Computed values

At the PBE level, PbTiO2S (space group P4mm) (at 5 GPa) (remark: doubtful) shows an εs of 60.6.

At the PBEsol level, barium osmium hydride (Ba2OsH6) (space group No. 225) shows an εs of 11.2.

According to PBEsol, gallium aluminum nitride (Ga3AlN4) (space group No. 156) has an εs of 9.9.

At the PBE level, magnesium cadmium zinc oxide (Mg2CdZnO4) (space group No. 6) (remark: doubtful) shows an εs of 8.4.